Computed values

single silicon vacancy near the boundary between SiO₂ and (110) Si₀.₇₅Ge₀.₂₅ epitaxially strained to Si, 2.9 Å from interface 1 on the Si₀.₇₅Ge₀.₂₅ side, at a site with 2 Ge and 2 Si nearest neighbours by HSE (remark: one site in one model; the carrier is trapped on other atoms nearby) => net spin magnetic moment in charge state -1 1 Bohr magnetons, shortest Si-Ge distance across the vacancy in charge state -1 2.66 angstrom, maximum on-site spin moment from Hirshfeld partitioning, on Si, charge state -1 0.41 Bohr magnetons